Simulation summary

* elpasolite-type (NH₄)₂NaInF₆(111) surface: r2SCAN (remark: perhaps lowered by a distortion) surface energy γ 0.42 J m⁻²
* InSnTe₂(0001) surface (space group R-3m): r2SCAN+rVV10 surface energy γ 0.39 J m⁻²